[r²SCAN] La7YO12 [C2/c], (11-1) surface: ionization energy = 4.9 eV
[r²SCAN] (211)-oriented Sm2Ge2O7 pyrochlore surface (remark: 4f levels left out): ionization energy = 5.0 eV
[r2SCAN+rVV10] (3-1-21)-oriented trigonal LuAl3Te6 surface [P-31c]: ionization energy = 5.8 eV
[r²SCAN] (21-31)-oriented rhombohedral Sc3AlO6 surface [R-3]: ionization energy = 6.1 eV
[r²SCAN] (010)-oriented orthorhombic MoO3 surface [Ama2]: ionization energy = 8.5 eV; vs experimental value: MoO3 (Pnma): ionisation energy 9.5 eV
[r²SCAN] (001)-oriented orthorhombic BaVO3Cl surface [Pnma]: ionization energy = 7.1 eV
[r2SCAN+rVV10] (0001)-oriented trigonal In2GaTe3 surface [P-3m1]: ionization energy = 5.0 eV
[r2SCAN+rVV10] (11-2)-oriented monoclinic CaLa2SnO6 surface [P21/c]: ionization energy = 5.8 eV
[r2SCAN+rVV10] (010)-oriented orthorhombic Pb2InTe2I surface [Cmcm]: ionization energy = 4.1 eV
[r2SCAN+rVV10] (100)-oriented monoclinic Ag2HgSnTe2S2 surface [C2]: ionization energy = 5.1 eV
[r2SCAN+rVV10] (310)-oriented tetragonal ordered Cd0.8Zn0.2O surface [I4/m]: ionization energy = 5.0 eV
[r2SCAN+U+rVV10] (011)-oriented monoclinic Li2Mo2O7 surface [C2/c]: ionization energy = 8.4 eV